First-principles data

Within PBE0, α-LiAlO2 (R-3m) is found to have a total magnetic moment per atom of 0.0 Bohr magnetons per atom.

Within GGA-PBEsol, a (201)-oriented surface of AcNi2As2 (actinium nickel arsenide) (Pnma) (non-spin-polarized) is found to have a surface formation energy of 1.1 J/m².

Li2HgAl2S5 (lithium mercury aluminum sulfide) (C2) (start: r²SCAN) was studied in GW (G0W0@r2SCAN), where its theoretical band gap E_g equals 4.0 eV.

Ca1 La1 Ni1 O6 Ta1 (Pc) was studied in r2SCAN+U, with HSE06's ε∞, where its static dielectric constant equals 22.

Within r²SCAN, a (100)-oriented surface of As2 Ca2 O7 (Fd-3m) is found to have a surface formation energy of 1.0 J/m².

Within r2SCAN+rVV10, PbLaS (lead lanthanum sulfide) (P4/nmm) is found to have a total magnetic moment per atom of 0.0 Bohr magnetons per atom.

Within r2SCAN+rVV10, CdIn2ZrS6 (I41md) is found to have a mass per unit volume of 4.42 g/cm³ and a cohesive energy (E_coh) of 4.17 eV/atom.

Within r²SCAN, a (010)-oriented surface of YBiO4 (yttrium bismuth oxide) (P2/c) is found to have a surface formation energy of 1.0 J/m².

Within LDA against the same mixture relaxed again, TiNb7N12 (Pm) (compare: mixture) is found to have a LDA energy relative to the mixture of competing phases of 12 meV/atom.

Within r2SCAN's harmonic phonons, and in part a learned potential's expansion of a structure that it relaxed and DFT didn't, Al3 As1 P2 (Cmc21) is found to have a band gap shift due to zero-point motion, with phonons from r2SCAN of -86 meV, a band-gap shift ΔE_g at 300 K from the static-lattice value, using r2SCAN phonons of -153 meV and a slope of E_g(T) near 300 K with phonons from r2SCAN of -0.346 meV/K.

Sc4Hg2C3 (scandium mercury carbide) (P-3m1) (non-spin-polarized) was studied in r²SCAN, where its formation enthalpy equals -0.5 eV/atom.

Within r²SCAN, Ca3 Li6 Mg1 N8 P2 (P1) is found to have an average volume per atom of 11 Å3/atom.

Within r²SCAN, Sr7SnN6 (strontium tin nitride) (Pbcn) is found to have a mass per unit volume of 4.92 g/cm³, a decomposition energy ΔE_d (compound minus competing phases) of 28 meV/atom and a cohesive energy (E_coh) of 3.87 eV/atom.

NiGa2Se4 (nickel gallium selenide) (P-3m1) was studied in r2SCAN+rVV10, where its formation enthalpy equals -0.6 eV/atom.

Within r²SCAN, K2Ni3S4 (potassium nickel sulfide) (Fmmm) is found to have a shear modulus G of 13 GPa and a Young's modulus (Y) of 34 GPa.

A neutral vacancy on the Se sublattice (V_Se) in Ra3 Se1 Si3 Sn1 (Cc) (Se-rich growth conditions) was studied in r2SCAN+rVV10, where its formation energy equals 4.6 eV.